Computed values

| Formula | Case | Theory | Remark | Electronic energy of the first intermediate (adduct) relative to the separated reactants [kJ/mol] |
|---|---|---|---|---|
| the aqueous cleavage of the Si-O bond of Si(OSiH3)(OH)F-OSiH3 (a cluster model of SiO2) by H3PO4 | 3 further explicit waters, etchant at 1 mol/L, associative path | ωB97M-V/SMD//B3LYP-D4 | this method missed its lab check; a structure keeps a stray imaginary mode | -41.1 |